Within r2SCAN+rVV10//rev-vdW-DF2, NiP (Pbca) (remark: not checked against measurements) is found to have a formation free energy at 200 °C with harmonic phonons, referenced to solid Ni and black phosphorus of -0.477 eV per atom, a formation free energy at 300 °C with harmonic phonons, referenced to solid Ni and black phosphorus of -0.476 eV per atom and a formation free energy at 400 °C with harmonic phonons, referenced to solid Ni and black phosphorus of -0.475 eV per atom.
an extra Cd atom in OSG (SiCOH) in which one quarter of the bridges are CH₂ (q = +2, EF = Eg/2 above the VBM, average of the lowest-energy sites of all cells) was studied in r2SCAN meta-GGA (remark: not checked against measurements; the glass is a bond-switching model), where its E_sol vs. bulk Cd equals 4.15 eV and its E_sol (ref. free Cd atom) equals 3.08 eV.
the electron-induced heterolysis HfCl₂(OH)₂ → HfCl₂(OH)⁺ + OH⁻ in the gas phase was studied in r2SCAN-D4//ωB97X-D3(BJ) (remark: not checked against measurements), where its 0 K thermochemical threshold energy equals 11.37 eV.
Mg_Zn–Va_Zn in OZn (charge 0, spin 1, about C1 symmetry, nucleus: Zn with 4 O at 1.94 to 2.00 Å, 3.97 Å from the atom with the most spin) was studied in HSE06 hybrid DFT (remark: the isotropic part lacks core polarization), where its smallest-magnitude principal value of the ⁶⁷Zn hyperfine tensor equals -8.69 MHz, its ⁶⁷Zn HFC tensor eigenvalue of intermediate magnitude equals -9.14 MHz and its ⁶⁷Zn principal hyperfine coupling constant (largest in magnitude) equals -11.8 MHz.
The reaction iPrOH → C3H7O* + H* (by C-H scission, on the surface's metal atoms; iPrOH = isopropanol) on bare TiN(100) surface (1.16 nm² supercell) was studied in rev-vdW-DF2//r2SCAN+rVV10 (remark: not checked against measurements), where its reaction energy before product desorption, relative to the separated reactants, with the surface annealed equals 0.00 eV.
A surface Ge atom (bonded to 2 H and 2 Ge; 0.1 Å above the adsorbate-free surface's top heavy atom) beside intact adsorbed O3 on (100)-oriented Si₀.₅Ge₀.₅ in the 2×1 dimer reconstruction with one chemisorbed H at every dimer atom (surface coverage 0.82 nm⁻²) was studied in r2SCAN ΔSCF on r2SCAN+rVV10 geometries (remark: one random arrangement of the alloy; a 3p hole stands in for the 3d one; at best metastable, as a reacted form is lower; a bond of the surface opens), where its Ge 3d5/2 BE (vs. E_vac of the adsorbate-free surface, one-point calibration to experiment) equals 34.07 eV, its Ge 3d5/2 binding energy shift relative to the substrate peak equals 0.43 eV, its initial-state contribution to the Ge 3d5/2 core-level shift relative to the substrate peak equals 0.05 eV and its final-state (screening) contribution to the Ge 3d5/2 binding energy shift from the substrate line equals 0.38 eV.
V_O near the a-HfO₂/a-InGaZnO₄ interface (3.3 Å deep in the a-HfO₂ layer measured from interface 2, bonded to 4 Hf) was studied in HSE06 hybrid DFT (remark: one site in one model; shallow levels aren't counted; a lower structure may be missing), where its charge state stable throughout the band gap of amorphous InGaZnO₄ equals 2 e.
polar Pca2₁ HfO₂ containing Ca on 6.25% of cation sites together with compensating O-site vacancies on 3.12% of O sites (zero external stress, random alloy modelled by one Hf₃₀Ca₂O₆₂ SQS) was studied in DFT (PBEsol) (remark: not checked against measurements), where its unit-cell dimension a equals 5.238 Å, its b-axis lattice parameter equals 5.022 Å and its unit-cell parameter c equals 5.083 Å.
the gas-phase EI fragmentation TaF₃(NH₂) + e⁻ → [TaF₂(NH₂)]⁺ + F + 2e⁻ was studied in B2GP-PLYP-D3(BJ)//ωB97X-D3(BJ) (remark: not checked against measurements), where its 0 K thermochemical threshold energy equals 12.86 eV.
Within r2SCAN+rVV10, Sn_Hf in free-standing monolayer 1T-HfSe₂ (remark: a lower bound, as the guest's own compounds aren't counted; not checked against measurements) is found to have an E^f[D^0] at the Hf-rich limit, with α-Sn as the Sn reservoir of 3.76 eV and an E^f[D^0] at the Se-rich limit, with α-Sn as the Sn reservoir of -0.65 eV.
An In atom (bonded to 5 O; 2.76 Å from the defect) at an O vacancy holding two H (charge +2; as one H on metal and a hydroxyl; the missing O was bonded to 3 In; nearest metals In at 1.9 Å, In at 2.1 Å, In at 2.3 Å, In at 3.1 Å and Ga at 3.3 Å) in In-Ga-Zn oxide (amorphous, 2:1:1 metal atomic ratio) was studied in HSE06 on r2SCAN geometries (remark: such values missed their lab check, which had only other elements; a learned potential made the glass), where its ¹¹⁵In nuclear quadrupole coupling constant (C_Q) equals -220 MHz.
Within optB88-vdW//rev-vdW-DF2, the elementary step *Si₃H₈ → *SiH₃SiHSiH₃ + *H on the Si/Ti-terminated (131) facet of TiSi₂ (C54 structure, a < b < c) (remark: not checked against measurements) is found to have a ΔE of reaction with adsorbates at infinite separation of -0.65 eV.